Simulation summary

When Pd3In in Pm-3m (+1.6% uniaxial strain along [110]) is calculated with r²SCAN, the lowest q = 0 optical phonon frequency ν$_{opt}$ (minus sign if imaginary) is 110.6 cm-1.
When Zn3PtSn8 in Pm-3m is calculated with HSE, the lowest q = 0 optical phonon frequency ν$_{opt}$ (minus sign if imaginary) is 55.15 cm-1.
We ran GGA-PBEsol on K2TlGaSe6 in Cm and found that its lowest q = 0 optical phonon frequency ν$_{opt}$ (minus sign if imaginary) is 25.96 cm-1.
We ran r²SCAN on Co$_{4}$LuY$_{3}$ in Cm (at 5 GPa) and found that its lowest q = 0 optical phonon frequency ν$_{opt}$ (minus sign if imaginary) is 88.44 cm-1.
We ran GGA-PBEsol on ordered TaGe$_{0.5}$Si$_{1.5}$ in Amm2 and found that its lowest q = 0 optical phonon frequency ν$_{opt}$ (minus sign if imaginary) is 116.0 cm-1, its e-ph coupling constant is 0.276 and its average distance an electron travels between collisions at 300 K is 13.63 nm.
When BiScSb$_{2}$Se$_{2}$Te$_{4}$ in Pm (+1.5% biaxial strain in the (010) plane) is calculated with rVV10, the lowest q = 0 optical phonon frequency ν$_{opt}$ (minus sign if imaginary) is 36.69 cm-1.
When WPt2 in Immm is calculated with PET-OMAD-S (machine-learned potential), the lowest q = 0 optical phonon frequency ν$_{opt}$ (minus sign if imaginary) is 109.6 cm-1.
When Ag$_{2}$BaAs$_{2}$ in I4/mmm is calculated with r²SCAN, the lowest q = 0 optical phonon frequency ν$_{opt}$ (minus sign if imaginary) is -34.82 cm-1.
We ran vdW-DF3-opt1 on SrC2 in P42/mnm and found that its lowest q = 0 optical phonon frequency ν$_{opt}$ (minus sign if imaginary) is -85.89 cm-1.
We ran SevenNet-0 (machine-learned potential) on MoCoN$_{2}$ in P6$_{3}$/mmc (on the lattice of CdMoN2) and found that its lowest q = 0 optical phonon frequency ν$_{opt}$ (minus sign if imaginary) is -358.3 cm-1.
We ran HSE on Sr2AgCuS4 in C2/m and found that its lowest q = 0 optical phonon frequency ν$_{opt}$ (minus sign if imaginary) is 27.16 cm-1.
When AlAgSiTe$_{4}$ in I$\bar{4}$ is calculated with PET-MAD-S 1.6+D3(BJ) (machine-learned potential), the lowest q = 0 optical phonon frequency ν$_{opt}$ (minus sign if imaginary) is 45.70 cm-1, the mean phonon thermal conductivity κ$_{ph}$ at a temperature of 300 K is 2.366 W/m·K, the basal-plane (⊥ c) lattice thermal conductivity at T = 300 K is 2.319 W/m·K, the c-axis κ$_{lat}$ at 300 K is 2.460 W/m·K and the lattice thermal conductivity (κ$_{xx}$ + κ$_{yy}$ + κ$_{zz}$)/3 at 300 K with one isotope per element is 2.403 W/m·K.
When Sr$_{4}$GeSeI$_{2}$ in P2/m is calculated with GGA-PBEsol, the lowest q = 0 optical phonon frequency ν$_{opt}$ (minus sign if imaginary) is 46.73 cm-1.
When NbF$_{2}$Cl$_{2}$ in P2/c (at 4.5 GPa) is calculated with rVV10, the lowest q = 0 optical phonon frequency ν$_{opt}$ (minus sign if imaginary) is 69.81 cm-1.
We ran r²SCAN on hcp Ru in P63/mmc (remark: doubtful: the k-mesh, or the interpolation on it, may be too coarse) and found that its lowest q = 0 optical phonon frequency ν$_{opt}$ (minus sign if imaginary) is 197.3 cm-1.
When Cu$_{3}$K$_{2}$CsAs$_{2}$ in R$\bar{3}$m (at 8 GPa) is calculated with r²SCAN, the lowest q = 0 optical phonon frequency ν$_{opt}$ (minus sign if imaginary) is 82.97 cm-1.
We ran LDA on chalcopyrite CdSnAs2 in I-42d (remark: doubtful: differences from other cells or methods may come from unequal k-meshes, smearings or other settings) and found that its lowest q = 0 optical phonon frequency ν$_{opt}$ (minus sign if imaginary) is 43.70 cm-1.
We ran PET-MAD-S 1.6 (machine-learned potential) on RhLiF$_{4}$ in Cmmm (-1.2% uniaxial strain along [010]) and found that its lowest q = 0 optical phonon frequency ν$_{opt}$ (minus sign if imaginary) is 38.04 cm-1.
We ran r²SCAN on Zr$_{2}$YN$_{3}$ in I4/mmm (+0.5% biaxial strain in the (001) plane) and found that its lowest q = 0 optical phonon frequency ν$_{opt}$ (minus sign if imaginary) is 176.6 cm-1.
When TaFe4Pd in F-43m is calculated with HSE, the lowest q = 0 optical phonon frequency ν$_{opt}$ (minus sign if imaginary) is 96.69 cm-1.
We ran r²SCAN on Co$_{2}$MnMg in P4/mmm (-2.25% biaxial strain in the (001) plane) and found that its lowest q = 0 optical phonon frequency ν$_{opt}$ (minus sign if imaginary) is 197.8 cm-1.
When Ba2Ag2Al in Immm is calculated with HSE, the lowest q = 0 optical phonon frequency ν$_{opt}$ (minus sign if imaginary) is 64.17 cm-1.
When Ta4NbW in C2/m (+1.6% biaxial strain in the (010) plane, other dimensions held) is calculated with PET-OMAD-S (machine-learned potential), the lowest q = 0 optical phonon frequency ν$_{opt}$ (minus sign if imaginary) is 91.55 cm-1.
When HfSi$_{3}$CGe$_{3}$ in Pmm2 is calculated with r²SCAN, the lowest q = 0 optical phonon frequency ν$_{opt}$ (minus sign if imaginary) is 42.03 cm-1.
We ran GGA-PBEsol on ordered Hf$_{0.5}$Ti$_{0.5}$Zn in Fm$\bar{3}$m and found that its lowest q = 0 optical phonon frequency ν$_{opt}$ (minus sign if imaginary) is 171.9 cm-1.
We ran HSE06+D3(BJ) on TaS2 in R-3m (-1.6% biaxial strain in the (0001) plane) and found that its lowest q = 0 optical phonon frequency ν$_{opt}$ (minus sign if imaginary) is 246.2 cm-1.
When CuNiRu in P3m1 is calculated with GGA-PBEsol, the lowest q = 0 optical phonon frequency ν$_{opt}$ (minus sign if imaginary) is 115.0 cm-1.
When SnCdO$_{2}$ in I$\bar{4}$2d is calculated with MACE-MPA-0 (machine-learned potential), the lowest q = 0 optical phonon frequency ν$_{opt}$ (minus sign if imaginary) is -113.5 cm-1.
When Pt$_{4}$Os in I4/m is calculated with GGA-PBEsol, the lowest q = 0 optical phonon frequency ν$_{opt}$ (minus sign if imaginary) is 120.0 cm-1.
When Ti5NbC3 in P31m is calculated with GFN1-xTB (tight binding), the lowest q = 0 optical phonon frequency ν$_{opt}$ (minus sign if imaginary) is 170.8 cm-1.
We ran r²SCAN on ordered Hg$_{0.25}$Zn$_{0.75}$Se in P3m1 and found that its lowest q = 0 optical phonon frequency ν$_{opt}$ (minus sign if imaginary) is 24.70 cm-1, its mean phonon thermal conductivity κ$_{ph}$ at a temperature of 300 K is 2.430 W/m·K, its basal-plane (⊥ c) lattice thermal conductivity at T = 300 K is 3.100 W/m·K and its lattice thermal conductivity (κ$_{xx}$ + κ$_{yy}$ + κ$_{zz}$)/3 at 300 K with one isotope per element is 2.513 W/m·K.
We ran GGA-PBEsol on indium gallium zinc oxide in R3m (-1.5% uniaxial strain along [11-20]) and found that its lowest q = 0 optical phonon frequency ν$_{opt}$ (minus sign if imaginary) is 85.28 cm-1.